orthorhombic nitrosyl fluoroborate(211) [Pnma]; r²SCAN+rVV10; surface energy 0.24 J/m²
GdTa3O6 [P6322], (11-20) surface; r²SCAN; surface energy 1.82 J/m²
hexagonal titanium rhenium carbide (Ti₂ReC₃) [P6₃/mmc], (10-10) surface plane; r²SCAN; surface energy 2.39 J/m²
hexagonal barium palladium oxide (BaPdO₃) [P6₃cm], (21-30) surface plane; r²SCAN; surface energy 0.72 J/m²
tetragonal potassium oxide (K₆O) [I4/mmm], (105) surface plane; r²SCAN (remark: perhaps lowered by a distortion); surface energy 0.14 J/m²
rutile platinic oxide(310) [P4₂/mnm]; r²SCAN; surface energy 1.63 J/m²
Ba3MgTe2S3 [P21], (10-1) surface; r²SCAN+rVV10; surface energy 0.33 J/m²
tetragonal yttrium indium silicide (Y₂InSi₂) [P4/mbm], (110) surface plane; r²SCAN; surface energy 1.01 J/m²
tetragonal tantalum oxide (Ta₄O) [I4/mmm], (101) surface plane; GGA-PBEsol; surface energy 2.45 J/m²
alpha-PbO2-type zinc(II) fluoride(021); r²SCAN; surface energy 0.66 J/m²
HgGaAlSiAs4 [P222], (110) surface; r²SCAN; surface energy 0.56 J/m²
hexagonal barium nickel phosphide (BaNi₉P₅) [P6₃/mmc], (11-23) surface plane, NSP calculation; r²SCAN; surface energy 1.50 J/m²
rhombohedral Ba₂SnSbN(11-20) [R3m]; r²SCAN+rVV10; surface energy 0.67 J/m²
rhombohedral Zn₃BeSi₂O₈(21-31) [R3]; r²SCAN; surface energy 1.17 J/m²
rhombohedral potassium strontium cadmium germanide (K₂Sr₆Cd₇Ge₃₉) [R3], (02-21) surface plane; r²SCAN+rVV10 (remark: may be polar); surface energy 0.79 J/m²
beta-Mg3As2 [P-3m1], (20-21) surface; r²SCAN+rVV10; surface energy 0.82 J/m²
tetragonal potassium strontium oxide (K₁₃Sr₆O₆) [P4/mmm], (001) surface plane, alternative slab cut; r²SCAN; surface energy 0.13 J/m²
tetragonal scandium niobium phosphide (Sc₄NbP₅) [I4/mmm], (001) surface plane; r²SCAN; surface energy 0.79 J/m²
monoclinic Sb₃AsO₆(100) [P2₁]; r²SCAN; surface energy 0.24 J/m²
HoScGa [Pnma], (001) surface; r²SCAN; surface energy 1.34 J/m²
orthorhombic titanium(IV) oxide(100) [Pbcn]; r²SCAN; surface energy 1.08 J/m² [experimental value: TiO2 (rutile, P42/mnm): mean surface energy 2.2 J/m² (surface enthalpy)]
orthorhombic lead tin oxide (PbSn₃O₈) [C222], (101) surface plane; r²SCAN+rVV10; surface energy 1.20 J/m²
trigonal Sc-Zr-Tc-Al compound Sc₄Zr₂Tc₃Al₃(10-10) [P-3m1]; r²SCAN; surface energy 1.96 J/m²
rhombohedral silver gold tantalum telluride (Ag₃Au₃Ta₂Te₈) [R3m], (01-12) surface plane; r²SCAN+rVV10 (remark: may be polar); surface energy 0.49 J/m²